{"compound": "α-cristobalite SiO2(101) with a single-silanol density of 4.9 nm⁻²", "system": "band of the bend of OH bonded to Si (the lower in wavenumber of 2 such; 2 modes per cell) at the reacting site before the step Al-O-H* + HfCl4 → Al-O-HfCl3* + HCl (earlier: AlMe3 monomer binds at O-H and loses Me as CH4, then H2O replaces the grafted group's Me with OH, releasing CH4 (twice)), slab model with a cell area of 1.6 nm²", "method": "r2SCAN+rVV10", "remark": "such values missed their lab check in r2SCAN+rVV10; less sure, as it couples to atoms that were held", "min. harmonic freq. in the band [cm-1]": 841, "ω_harm (highest mode of the band) [cm-1]": 875, "harmonic vibrational wavenumber for light polarised along the surface normal [cm-1]": 863, "band position (harmonic, electric vector parallel to the surface) [cm-1]": 846}